First-principles data

Q: What does DFT (PBEsol) give for PbTe₂Zn (space group R3̄m, #166)?
A: The average DOS within approximately ±0.2 eV of the Fermi level is 0.224 states/eV per atom and the mean Fermi speed is 6.030 10⁵ m/s.